gaseous TeCl(SMe)⁻, doublet, anion of: chloro(methanethiolato)tellurium by ωB97X-D3(BJ) -> zero-point energy 1.069 eV, lowest harmonic wavenumber 47 cm-1, highest harmonic wavenumber 3146 cm-1
the gas-phase dissociation InH3(OH2) → InH2(OH2) + H by B2GP-PLYP-D3(BJ)//ωB97X-D3(BJ) (remark: not checked against measurements) -> bond dissociation energy at 0 K 3.04 eV
tetragonal (P42/nmc) Hf0.5Zr0.5O2 with Mn on 6.25% of the cation sites and compensating vacancies on 3.12% of the O sites, stress-free, one quasi-random Hf15Zr15Mn2O62 cell by r2SCAN+rVV10 -> density 8.054 g/cm³, effective polar phonon frequency 214 cm-1
reaction Sc(Me-amd)3* → Sc(CH3NC(CH3)NCH2)(Me-amd)2* + H* on Al/Sc-terminated Al3Sc(111), Me-amd: N,N'-dimethylacetamidinate by harmonic transition-state theory on optB88-vdW//rev-vdW-DF2 (remark: the same calculation in rev-vdW-DF2 missed its lab check on barriers) -> log10 of the forward rate constant in s⁻¹ (200 °C) 4.8, log10 of the forward rate constant in s⁻¹ (300 °C) 6.3, log10 of the forward rate constant in s⁻¹ (400 °C) 7.3, log10 of the backward rate constant in s⁻¹ (300 °C, per site at unit coverages) 4.0, log10 of the reaction probability per collision from the gas (300 °C) 0.0
Rh (elemental rhodium) (Fm-3m), interstitial C-C pair, 108-site cell, pair separation 2.88 Å, 2 common host neighbours, 6 Rh neighbours for each C by RPBE on rescaled r2SCAN geometries (remark: not checked against measurements) -> binding energy (positive if they attract) -0.181 eV
RhSi (rhodium monosilicide) (P2_13), isolated [111] nanowire with a diameter of 0.75 nm, made, 28 atoms/cell, cell formula Rh14Si14 by DFT (r2SCAN) (remark: partly reconstructed from the ideal cut) -> density of states at the Fermi level (broadened, with the Fermi level inside its gap) 0.0611 states/(eV atom)
hexagonal gallium mononitride, Na_Ga, charge +1, spin 3/2, about C3v symmetry, nucleus: Ga with 4 N at 1.94 to 1.95 Å, 3.45 Å from the atom with the most spin, mean of 3 alike by r2SCAN on HSE06 geometries -> net spin on the atom (in its Voronoi cell) -0.002 electrons
wurtzite-structured AlN(0001) thin film with rhenium (0001) top and bottom electrodes shorted together, 8 cation planes thick, hcp Re strained to fit the film, abrupt single-domain model by TASK on r2SCAN+rVV10 geometries (remark: the same calculation in r2SCAN+rVV10 missed its lab check; includes any change in the interface's bonding) -> change in the electron barrier on polarization switching (pointing away from the electrode minus toward it) -0.23 eV
two-atom system of uncharged Ca and Sc in free space, zero of energy at infinitely separated atoms, lowest electronic state obtained by scalar-relativistic MP2 (remark: not checked against measurements) -> interaction energy (0.25 Å apart) 5193.1 eV, interaction energy (0.3 Å apart) 3418.0 eV, interaction energy (0.35 Å apart) 2342.4 eV, interaction energy (0.4 Å apart) 1655.7 eV, interaction energy (0.45 Å apart) 1202.0 eV, interaction energy (0.5 Å apart) 898.1 eV
amorphous oxide of In and Ga in the atomic ratio 1:1, In atom (neighbours O at 2.09, 2.10, 2.19 and 2.19 Å; H at 1.79 Å; nearest metal In at 3.25 Å; 1.79 Å from the defect) at an O vacancy holding one H (charge -1; as H on metal; the missing O was bonded to 3 In; nearest metals In at 1.7 Å, In at 1.9 Å, In at 2.4 Å, Ga at 3.4 Å and In at 3.4 Å) by HSE06 ΔSCF on r2SCAN geometries (remark: not checked against measurements; a learned potential made the glass; metals trap two of the electrons, and in HSE06 such forms are almost never as stable as charge +1; without the cell's charged background, about 0.2 eV higher per unit of positive charge) -> core-level In 3d binding-energy shift (relative to its element's mean in the defect-free film) -0.80 eV
Mo(C6H6)2 + NH3 + H2 thermal ALD of Mo on an Mo(110) substrate, reactants dosed in the order listed, doses: 10 Pa for 2 s then 100 Pa for 10 s then 100 Pa for 10 s, with 5 s purges by a mean-field microkinetic model on r2SCAN+rVV10//rev-vdW-DF2 (worse than guessing on published processes) (remark: this model missed its lab check; the model has no sink for the precursor's carbon, so any that stays limits growth; self-limited growth, with solid MoC favoured; growth that counts as self-limited may still rise with the dose) -> net Mo growth per cycle (200 °C) 1.2 atoms/nm²
otherwise clean Al0.5Ga0.5N(10-10) surface, reaction H* + H* → H2(g) (recombinative desorption) at two bonded surface atoms (Ga-H and N-H), A = 1.27 nm² per surface cell by rev-vdW-DF2//r2SCAN+rVV10 (remark: not checked against measurements; one random arrangement of the alloy) -> reaction energy (to the separated products) 1.73 eV, reaction energy (to the adsorbed products, before desorption) 1.61 eV, desorption energy of the gaseous product 0.12 eV
gaseous OsMe4, name: tetramethylosmium by ωB97X-D3(BJ) -> Os-C distance (center to ligand) 2.013 Å, smallest C-Os-C angle 109 degrees, largest C-Os-C angle 110 degrees
formation of [As(C2H4NO2)(OH)2] and H2O from [As(OH)3] and C2H5NO2 in aqueous solution, ligand, in any protonation state: glycinate by ωB97M-V/C-PCM//B3LYP-D4 with no outer waters (remark: not checked against measurements, and ωB97M-V/SMD's mean absolute error on binding constants is 8.1 log units) -> log10 of the equilibrium constant at 25 °C -4.8
clean W(110) surface, methoxo(methyl)bis(methylcyclopentadienyl)hafnium adsorbed on a full inhibitor layer of butanal (bound by butanal → C4H7O* + ½ H2; 4.0 per nm²), less one molecule per cell,, A = 1.48 nm² per cell by transition-state theory on rev-vdW-DF2//r2SCAN+rVV10 (remark: not checked against measurements; with estimated vibrations) -> Arrhenius activation energy of molecular desorption (250 °C) 0.83 eV, log10 of the rate constant of molecular desorption in s⁻¹ (150 °C) 8.8, log10 of the rate constant of molecular desorption in s⁻¹ (250 °C) 10.7, log10 of the rate constant of molecular desorption in s⁻¹ (350 °C) 12.0
TlAuSb (Pna2_1), DFT-r2SCAN optimised structure, c_0 < a_0 < b_0 by LAK + Boltzmann transport with a constant mean free path (remark: the same calculation in r2SCAN missed its lab check; without dispersion, so weakly bound layers or chains may lie too far apart; so anisotropic that a polycrystal's value can lie far from the mean) -> ordinary weak-field Hall coefficient at 295 K (negative if electron-like) (field along a) 32.9 ×10⁻¹⁰ m³/C, ordinary weak-field Hall coefficient at 295 K (negative if electron-like) (field along b) 22.9 ×10⁻¹⁰ m³/C, ordinary weak-field Hall coefficient at 295 K (negative if electron-like) (field along c) 18.2 ×10⁻¹⁰ m³/C, ordinary weak-field Hall coefficient at 295 K (negative if electron-like) (averaged over directions) 24.7 ×10⁻¹⁰ m³/C
rearranged, initially bare monoclinic HfO2(001) surface in which 2.8 O atoms per nm² have each been replaced by 2 Br, reaction O(surface) + Br2(g) → 2 Br(surface) + 1/2 O2(g), surface area of 1.05 nm² per cell by r2SCAN+rVV10 (remark: not checked against measurements; a rebuilt layer, which a real surface needn't reach) -> mean reaction energy (from zero up to this coverage) -0.53 eV
porous carbon-doped oxide (SiCOH) with a methyl-to-silicon ratio of 2:3 (Si27C18O45H54 supercell), reaction Si-O + H2 → Si-H + H-O of one molecule with one Si-O bond, attacked Si centre linked to 3 O and 1 C, at one 1.64 Å bond selected for a low-lying TS and product, leaving O shared by 2 Si at an angle of 128° by r2SCAN on r2SCAN+rVV10 geometries (remark: the same calculation in r2SCAN+rVV10 missed its lab check on reaction energies; the glass is a bond-switching model) -> reaction energy (from the free gas and the empty glass, negative if favourable) 0.94 eV
TiN(111), with a full layer of O in the places of the next N, after adsorbing 12.9 Cl per nm², surface area of 0.93 nm² per cell by r2SCAN+rVV10 (remark: a rebuilt layer, which a real surface needn't reach; from a provisional projection) -> mean ICOHP of the intact back bonds to N, O before the modification (surface Ti bonded to 1 Cl of the added atoms) -3.49 eV, mean ICOHP of the intact back bonds to N, O after the modification (surface Ti bonded to 1 Cl of the added atoms) -3.35 eV
CaCuP (P63/mmc), r2SCAN structure by r2SCAN + Boltzmann transport with a constant mean free path (remark: this method missed its lab check; its Fermi surface is small, so slight doping could change this greatly; it has a gap, or nearly one, in some functional, so may be no metal; the bands' parts of the mean Hall coefficient nearly cancel, so unequal scattering could change even its sign; so anisotropic that a polycrystal's value can lie far from the mean) -> apparent carrier density from the size of the mean Hall coefficient at 295 K 0.0535 ×10²² cm⁻³, Hall mobility at 295 K per nm of mean free path 2.09 cm²/(V s)
interstitial F in amorphous InGaZnO4 (cooled at 270 K/ps), at a site where it rests at charge -1 as a fluoride ion, with F bonded to In at 2.17 Å, In at 2.17 Å, Zn at 2.27 Å, Fermi level at the conduction band minimum, against ½F2 by HISS (remark: a learned potential made the glass; not checked against measurements; one site in one model) -> formation energy (charge -1) -3.91 eV
4H-SiC (P63mc), Al on Si's site next to B on Si's site, 4H polytype, charge 0, Cs symmetry by HSE06 at r2SCAN's lattice (remark: the structure may be metastable in r2SCAN) -> mean distance from B to 2 C neighbours (for the defect's B) 1.618 Å
gadolinium-doped Hf0.5Zr0.5O2, monoclinic P21/c polymorph, 6.25% cation-site substitution, 1.56% of O sites vacant as compensation, coherent with the (001) plane of the polar phase at 0% biaxial strain, in its own most stable orientation, one SQS supercell (Hf15Zr15Gd2O63) by DFT (r2SCAN) (remark: not checked against measurements) -> mean static permittivity (at fixed strain) 18.6, static permittivity normal to the film (at fixed strain, with its long axis along the film's normal and its twofold axis in the film's plane) 16.0, mean optical permittivity 4.65, lowest principal static permittivity (at fixed strain) 15.7, middle principal static permittivity (at fixed strain) 19.9, highest principal static permittivity (at fixed strain) 20.3
free-standing (111) slab of polar orthorhombic (Pca21) Hf0.5Zr0.5O2 with 5 cation layers, c-axis polarization, alternating hafnium and zirconium planes, H2O uptake of 3 per 45 Å² per side by r2SCAN on r2SCAN+rVV10 geometries (remark: not checked against measurements) -> energy of the crystal that it was cut from relative to the bulk monoclinic (P21/c) phase 54.6 meV per cation
aqueous wet-etch step in which water, with help from H2SO4, breaks the Si-O bond of the low-k OSG model Si(OSiH3)2(CH3)-OSiH3, associative mechanism, 3 additional explicit waters, preformed etchant complex at 1 mol/L by ωB97M-V/C-PCM//B3LYP-D4 (remark: this method missed its lab check; in ωB97M-V/SMD it lies below a neighboring minimum, so is no barrier from that side) -> Gibbs energy of the first transition state relative to the separated reactants (Si-O forms and 2 H transfers, 25 °C) 83.4 kJ/mol
Σ = 17 [1-10](334) symmetrical tilt boundary in NaCl-type MgO by hybrid DFT (HSE06) (remark: from thin grains and few k-points, so it can be tenths of an eV off) -> calculated band gap 5.11 eV, highest occupied level relative to the bulk valence band maximum 0.48 eV, lowest empty level relative to the bulk conduction band minimum -0.96 eV
H-passivated Si0.5Ge0.5(001)-2×1, except at the reaction site, reaction Si2H6(g) → SiH3* + SiH3* (dissociative adsorption) at the two atoms of one dimer (bare Si and bare Si), A = 2.46 nm² per surface cell by transition-state theory on r2SCAN+rVV10 (remark: this method missed its lab check on barriers; one random arrangement of the alloy) -> log10 of the rate of crossing the barrier in s⁻¹ (from the gas at 1 Torr, per free site, 400 °C) 1.0, log10 of the rate of crossing the barrier in s⁻¹ (from the gas at 1 Torr, per free site, 600 °C) 1.2, log10 of the rate of crossing the barrier in s⁻¹ (from the gas at 1 Torr, per free site, 800 °C) 1.4, log10 of the rate of crossing the barrier in s⁻¹ (from the gas at 1 Torr, per free site, 1000 °C) 1.6, log10 of the rate constant of crossing the barrier in s⁻¹ (from the adsorbed state, 400 °C) 8.7, log10 of the rate constant of crossing the barrier in s⁻¹ (from the adsorbed state, 600 °C) 9.5
Cl_O in amorphous In-Ga-Zn-O (In:Ga:Zn = 10:1:1), E_F = E_C, with ½Cl2 and ½O2 as reference states by DFT (r2SCAN) (remark: a learned potential made the glass; not checked against measurements; the sites that gave a value needn't be typical; some sites trap no further electrons; some of its traps are shallow in r2SCAN, and may ionise in a larger cell) -> standard deviation over sites of the formation energy (charge -1) 0.66 eV
clean Cu(111) surface, O atom (bonded to C, and to Cu of the surface; accepting an H bond from O) of intact adsorbed acetylacetone (enol), adsorbed at a surface density of 1.14 × 10¹⁴ per cm² by r2SCAN ΔSCF on r2SCAN+rVV10 geometries (remark: its lab check passed, but had no case like this) -> core-level O 1s binding energy (from the Fermi level, calibrated to one measured line) 531.33 eV
rock-salt MgO with 8 Sr for Mg in 16 formula units, one quasi-random cell, stress-free, space group P1 by r2SCAN+rVV10 (remark: not checked against measurements) -> effective coordination number of Mg 4.2, largest displacement of Mg from its ideal site 0.76 Å, largest displacement of O from its ideal site 1.07 Å
CH3CH(CH2)CH3* dissociation to CH3C(CH2)CH3* + H* on the (110) face of the γ phase of TiAl, Al-terminated by RPBE//rev-vdW-DF2 (remark: not checked against measurements) -> reaction energy (each species adsorbed separately) 0.01 eV
β-Si3N4(0001) surface with 6.0 F atoms and 6.0 NH groups per nm², etch step (*N)2(*NH)SiF + CHF3(g) → (*N)2SiF2···*NH(CHF2) (CHF3 adding across the Si-N back bond (to *NH)), simulation cell of 1.50 nm² by r2SCAN+rVV10 (remark: charges from the smooth valence density) -> total Bader charge of the atoms that came from the gas (at the transition state) -0.34 e, total Bader charge of the atoms that came from the gas (with the products adsorbed) -0.54 e